First-principles data

MgZnGa (P-6m2); MS-PBEl; electronic density of states near the Fermi level (within about 0.4 eV) 0.293 states/eV per atom
hP16-tungsten triboride (No. 194), neutral vacant W site (Va<sub>W</sub>) (site 2 of 2), 48-atom host supercell; LAK; electronic density of states near the Fermi level (within about 0.4 eV) 0.128 states/eV per atom